Computed values

According to r2SCAN+rVV10 shifted to the HSE06 gap, Rb4AuBr3 [Cmmm] has a direct absorption onset at α = 1 μm⁻¹ of 3.95 eV, a calculated absorption edge offset above E<sub>g</sub> of 0.00 eV, a direct absorption onset at α = 10 μm⁻¹ of 4.05 eV, a direct optical absorption coefficient α at λ = 589 nm of 0.00 per μm and an ideal PCE at 0.5 μm absorber thickness (direct transitions only) of 0.0 %. According to r2SCAN meta-GGA, Rh<sub>4</sub>Pd<sub>3</sub>CaO<sub>12</sub> [Im-3, cubic] has a partial DOS of Ca 3d states at E<sub>F</sub> per eV and Ca atom of 0.065, a partial DOS of Pd 4d states at E<sub>F</sub> per eV and Pd atom of 0.99, a partial DOS of Rh 4d states at E<sub>F</sub> per eV and Rh atom of 0.84 and a partial DOS of O 2p states at E<sub>F</sub> per eV and O atom of 0.35. At the r2SCAN meta-GGA level, Ni<sub>4</sub>Sc<sub>3</sub>P<sub>4</sub> [Immm, orthorhombic] shows a ħω_p of 2.62 eV, a root mean square (RMS) electron velocity on the Fermi surface of 3.47 ×10⁵ m/s, a product of electrical resistivity ρ and carrier mean free path λ of 27.0 ×10⁻¹⁶ Ω m², a plasma frequency along the direction where it is lowest of 1.87 eV, a largest principal value of ω<sub>p</sub> of 3.16 eV and a best-axis ρλ of 19.3 ×10⁻¹⁶ Ω m². At the r2SCAN meta-GGA level, Nb3BAs [Cmcm] shows an interband ε<sub>2</sub> at 3 eV of 17 and an interband ε<sub>2</sub> at 5 eV of 12.